Q: What does RPBE on rescaled r2SCAN geometries give for cleavage through a sheet of Cu on Co sites in the (111) plane of CoSi2 in Fm-3m (fluorite-type structure, 2.05 Cu per nm² or 1 per 4 primitive cells of the plane, neutral cell, cut between atomic planes 1.53 Å apart, with Si outermost on both sides) (remark: not checked against measurements)?
A: The change in work of separation per Cu solute atom vs. the undoped crystal, without surface relaxation is -0.45 eV, the rigid-block cohesive strength estimated at the separation of maximum traction in r2SCAN is 24.6 GPa and the relative change in cohesive strength vs. the pure crystal (estimated at the r2SCAN peak-stress separation) is -2.1 %.